Simulation summary

1. ordered Al0.5In0.5O in I4mm, #107: r2SCAN+D4 (remark: doubtful) CBM effective mass 0.29 m₀
2. Cu2NiO4Si in P2/m, #10, uniaxial strain ∥ [001]: -1.6%: HLE17 calculated VBM–CBM gap 1.56 eV
3. AlTe in R-3m, #166, relaxed from C2/m: DFT (LDA) (remark: doubtful: it includes the strain energy of another functional's geometry) energy relative to the R3m phase 3.41 meV per atom
4. beta1-Cu3Al in Fm-3m: DFT (LDA) density of states N(E) averaged over approximately EF ± 0.2 eV 0.255 states/eV per atom, average Fermi velocity 12.17 10⁵ m/s